When AsO₅P [P2₁2₁2₁, orthorhombic] is calculated with r2SCAN, the elastic constant (C44) is 98.5 GPa, the elastic constant (C55) is 102 GPa and the elastic constant (C66) is 104 GPa.